DFT results

We ran HSE06 on HgCu2GeSeS3 (Cm) and found that its calculated bandgap is 0.94 eV.